## SbBr₃(s), molecular solid, space group: Pnma, formula units per primitive cell: 4
r2SCAN+rVV10//rev-vdW-DF2 results
remark: the same calculation in rev-vdW-DF2 missed its lab check on differences between like compounds
static sublimation energy (no vibrations): 83.0 kJ/mol
sublimation enthalpy at 298 K: 78.1 kJ/mol

## reaction (CH3)2NNH2* → N(CH3)2* + NH2* on Rh(111) precovered with 1.3 hfac per nm², 1.57 nm² cell, hfac: hexafluoroacetylacetonate
optB88-vdW//rev-vdW-DF2 results
remark: the same calculation in rev-vdW-DF2 missed its lab check on clean surfaces' barriers; any barrier to entering the layer is left out
energy of the transition state relative to the gas-phase reactant: -1.73 eV

## clean anatase TiO₂(101), surface Ti atom (bonded to 5 O, and to F of the adsorbate; 0.9 Å below the adsorbate-free surface's top heavy atom) beside intact adsorbed octafluorocyclobutane, 0.86 nm⁻² coverage
PBEsol ΔSCF on r2SCAN+rVV10 geometries results
remark: its lab check passed, but had no case like this; less sure for a transition metal in a compound
core-level Ti 2p3/2 binding-energy shift (relative to the substrate's own line): -0.08 eV

## GaAs, O on the As site adjacent to Be on the Ga site (OAs–BeGa), charge -1, spin 1/2, about Cs symmetry, nucleus: As with 4 Ga at 2.44 to 2.46 Å, 2.46 Å from the atom with the most spin
DD-PBE0 on HSE06 geometries results
remark: this charge is never the stable one
quadrupole coupling eQVzz/h of ⁷⁵As: 19.8 MHz
net spin on the atom (in its Voronoi cell): 0.060 electrons

## H₃PO₄-assisted hydrolysis of the Si–O bond in the SiO₂ cluster model SiF₃-OSi(OSiH₃)₃ in aqueous solution, 3 extra explicit H2O, [etchant] = 1 M, associative pathway
ωB97M-V/C-PCM//B3LYP-D4 results
remark: this method missed its lab check
Gibbs energy barrier at 25 °C (largest rise from the reactants or any minimum reached first): 39.8 kJ/mol
log10 of the Eyring rate per bond in s⁻¹ (25 °C, 1 mol/L of etchant): 5.8

## initial intermediate in aqueous-phase Al–N bond breaking by HF₂⁻ in the Al(OH)₂(H₂O)–NHAl(OH)₂(H₂O) cluster model of AlN, 3 further explicit waters, etchant at 1 mol/L, a path on which the metal first binds the new group; at this point: with the bond whole and a new group other than water on the metal
ωB97M-V/SMD//B3LYP-D4 results
Al-N Wiberg bond order (bond to the leaving group): 0.39
Al-F Wiberg bond order (new bond): 0.47

## amorphous In-Ga-Zn oxide (In:Ga:Zn = 3:1:1), O atom (bonded to 3 In and 1 Ga; to 3 In without the defect; 2.66 Å from the defect) at an O vacancy holding two H (charge +2; as one H on metal and a hydroxyl; the missing O was bonded to 2 In and 1 Ga; nearest metals Ga at 1.7 Å, In at 2.3 Å, In at 2.9 Å, In at 3.3 Å and Zn at 3.4 Å)
r2SCAN meta-GGA results
remark: not checked against measurements; a learned potential made the glass; includes a lasting rearrangement of the glass; without the cell's charged background, about 0.2 eV higher per unit of positive charge; with the core hole its sign may differ
initial-state O 1s binding-energy shift (relative to its element's mean in the defect-free film): 0.57 eV
initial-state O 1s binding-energy shift (relative to the same atom without the defect): 0.76 eV

## tungsten grain-boundary diffusion along the CSL Σ5 (210)[001] symmetric tilt boundary in face-centred cubic iridium
r2SCAN meta-GGA results
remark: this method missed its lab check
energy of the substitutional W above the most stable state of W there: 0.00 eV
energy of the pair of substitutional W and a vacancy on Ir sites above the most stable state of W there: 1.30 eV
energy of the W interstitial or interstitialcy above the most stable state of W there: 1.90 eV